DFT results

The reaction Ru(tmm)(CO)3 → Ru(tmm)(CO)2* + CO (Ru(tmm)(CO)3 = tricarbonyl(trimethylenemethane)ruthenium) at a full inhibitor layer of trimethoxy(propyl)silane (bound by Si(nPr)(OMe)3 + H* → SiC5H13O2* + CH4O; 2.8 per nm²), less one molecule per cell, on amorphous SiO2 with 4.1 OH per nm² (1.45 nm² cell) was studied in r2SCAN+rVV10 (remark: an unconfirmed saddle; one patch of a glass that a learned potential made; the slab has a lower form), where its reacting Ru–O bond distance at the saddle point equals 2.68 Å and its reacting Ru–C bond distance at the saddle point equals 2.85 Å.